Simulation summary

1. Cs<sub>2</sub>ThCl<sub>4</sub>IBr (Cm): DFT-PBEsol V/N 36.6 Å³/atom
2. LaPt2Cu (Cmmm): DFT-HSE06 V/N 18.4 Å³/atom